Calculated properties

HSE06 hybrid DFT run on Ti3Pt5 (P4/mmm), (110) surface, 9.3 Å film (remark: doubtful: it includes the strain energy of another functional's geometry) finished: surface energy = 1.69 J/m²
HSE06 hybrid DFT run on Tl2TiCl2Br4 (C2/m), (001) surface, thickness t = 11.7 Å finished: surface energy = 0.03 J/m²